DFT results

formula & space group & method & first-step sulfur uptake by weight of starting material [%] \\
\hline
Fe$_2$Pt$_5$Al & P4/mmm & r2SCAN & 2.9 \\
Ni$_3$PdP$_2$ & P$\bar{6}$2m & r2SCAN & 2.8 \\